Crystal & Symmetry & Theory & Result \\
\hline
Y$_{12}$Co$_{6}$Pb & Im$\bar{3}$, cubic & DFT-r2SCAN & magnon bandwidth 337 meV \\
Cu2O3 & R-3c & DFT-r2SCAN & magnon bandwidth 195 meV; fastest magnon speed 58 km/s; slowest magnon speed 17 km/s \\